{"formula": "Ba10Ru6O31", "sg": "P31m", "xc": "DFT (r2SCAN)", "remark": "the magnetic order is undecided", "largest atomic moment [μB]": 0.43, "magnetisation [T]": 0.09, "lead of parallel spins over the best other order [meV per magnetic atom]": 0.0}
{"formula": "GaCsSBr2", "sg": "#2", "xc": "hybrid DFT (HSE06)", "calculated least direct gap [eV]": 4.37, "calculated band gap with spin-orbit coupling [eV]": 4.37, "density [g/cm³]": 3.29, "energy above competing phases [meV/atom]": 10}
{"formula": "lutetium copper tantalum oxide LuCu6Ta7O22", "sg": "#5", "case": "temperature: 300", "xc": "r²SCAN+U", "lattice thermal conductivity along c at 300 K by the Boltzmann equation in r2SCAN+U [W/(m K)]": 1.71}
{"formula": "scandium tantalum sulfide Sc3TaS7", "sg": "#148", "case": "(01-12) slab", "xc": "DFT (r2SCAN)", "surface energy [J/m²]": 0.49}
{"formula": "lanthanum dysprosium oxide", "sg": "#156", "xc": "hybrid DFT (HSE06)", "remark": "4f levels left out", "calculated band gap [eV]": 5.54}
{"formula": "zinc palladium oxide ZnPdO3", "sg": "#163", "xc": "r²SCAN+rVV10", "volume [Å³ per atom]": 10.5}
{"formula": "MgCo2O4", "sg": "Fd-3m", "case": "temperature: 300", "xc": "r²SCAN+U", "lattice thermal conductivity along c at 300 K by the Boltzmann equation in r2SCAN+U [W/(m K)]": 68.60}
{"formula": "RaSiO3", "sg": "#194", "xc": "DFT (r2SCAN)", "shear modulus [GPa]": 47, "Young's modulus [GPa]": 122}
{"formula": "AlMgLi2BTe5", "sg": "#20", "xc": "B3LYP", "electronic permittivity": 5.68, "lowest optical vibration at Γ [cm⁻¹]": 43, "highest vibration at Γ, with the longitudinal shift [cm⁻¹]": 501}
{"formula": "Ge3SbTe2", "sg": "#164", "xc": "r²SCAN+rVV10", "magnetic moment [μB per atom]": 0.00}
{"formula": "ordered SnTe0.5S0.5", "sg": "#31", "case": "temperature: 900, bands: hse06, carriers: holes, doping: 19", "xc": "AMSET without the carriers' screening of phonons (r²SCAN's bands fitted to HSE06's, with spin-orbit coupling)", "share of polar phonons in the pure crystal's scattering of holes at 900 K [%]": 82, "rate at which polar phonons scatter holes in the pure crystal at 900 K [per ps]": 121.4, "Seebeck coefficient with 10¹⁹ holes per cm³ at 900 K by AMSET [μV/K]": 355}
{"formula": "Hf2Ir4InSn intermetallic", "sg": "#123", "xc": "DFT-PBEsol", "calculated band gap [eV]": 0.00}
{"formula": "NaRb2SbSe2S2", "sg": "#42", "xc": "r²SCAN+rVV10", "least principal strain coefficient in a field along the polar axis [pC/N]": -26.4, "largest coupling of a shear thickness vibration [%]": 44.2}
{"formula": "ZnGe7As2", "sg": "#119", "xc": "DFT (r2SCAN)", "volume [Å³ per atom]": 22.8}
{"formula": "Sr2AlRhO6", "sg": "Fm-3m", "xc": "DFT (r2SCAN)", "resistivity times mean free path [10⁻¹⁶ Ω m²]": 29.8, "resistivity times mean free path, along the best axis [10⁻¹⁶ Ω m²]": 29.8, "resistivity times mean free path, along the worst axis [10⁻¹⁶ Ω m²]": 29.8, "spin polarisation of the current, negative for the minority spin [%]": 0.00}
{"formula": "thallium gold gallium oxide TlAu3Ga2O6", "sg": "#193", "xc": "DFT (r2SCAN)", "shear modulus [GPa]": 45, "Young's modulus [GPa]": 122}
{"formula": "copper hafnium tantalum oxide Cu3HfTa3O11", "sg": "#9", "xc": "r²SCAN+U", "formation energy [eV per atom]": -2.63}
{"formula": "rubidium silver indium antimonide Rb2AgInSb2", "sg": "#72", "xc": "r²SCAN+rVV10", "shear modulus [GPa]": 10, "Young's modulus [GPa]": 27}
{"formula": "Pd3Bi2", "sg": "P-6m2", "xc": "DFT (LDA)", "bulk modulus [GPa]": 126}
{"formula": "neodymium tantalum oxide NdTa2O6", "sg": "#51", "xc": "r²SCAN, for the best-conducting or the mean polarisation", "energy of the lowest plasmon for the best-conducting or the mean polarisation [eV]": 2.00}
{"formula": "ordered SnSb0.5As0.5", "sg": "#166", "xc": "DFT (r2SCAN)", "shear modulus [GPa]": 36, "Young's modulus [GPa]": 92}
{"formula": "ZnIn6SbO12", "sg": "R-3", "xc": "DFT (r2SCAN)", "density [g/cm³]": 6.82, "energy above competing phases [meV/atom]": 89, "cohesive energy [eV/atom]": 4.32, "states at Fermi level [per eV per atom]": 0.06}
{"formula": "MoZn2Al intermetallic", "sg": "#139", "xc": "DFT-PBEsol", "formation energy [eV per atom]": -0.05}
{"formula": "lanthanum ruthenium boride LaRuB4", "sg": "#55", "case": "(0 1 0) slab", "xc": "DFT (r2SCAN)", "surface energy [J/m²]": 2.14}
{"formula": "Li2CuVSe2S2", "sg": "Pmn21", "xc": "hybrid DFT (HSE06)", "calculated band gap [eV]": 1.66}
{"formula": "hafnium niobium nitride HfNbN2", "sg": "#166", "xc": "DFT (r2SCAN)", "shear modulus [GPa]": 166, "Young's modulus [GPa]": 420}
{"formula": "platinum rhodium oxide Pt2Rh3O6", "sg": "#164", "xc": "r²SCAN+D4", "volume [Å³ per atom]": 11.7}
{"formula": "rhenium aluminum silicide ReAlSi", "sg": "#107", "xc": "DFT (r2SCAN)", "volume [Å³ per atom]": 13.5}
{"formula": "magnesium niobium oxide MgNb2O4", "sg": "#58", "xc": "DD-RSH-CAM with spin-orbit coupling", "calculated excess of the least direct gap over the band gap by DD-RSH-CAM [eV]": 0.07}
{"formula": "Sc6SeS4", "sg": "#12", "xc": "DFT-PBEsol", "shear modulus [GPa]": 50, "Young's modulus [GPa]": 127}
{"formula": "sodium bismuth selenide NaBiSe2", "sg": "#141", "xc": "HSE06 with spin-orbit coupling where it matters, over all directions", "electron effective mass [electron masses]": 0.10}
{"formula": "PrAu2Al3 intermetallic", "sg": "#191", "xc": "DFT (r2SCAN)", "bulk modulus [GPa]": 110}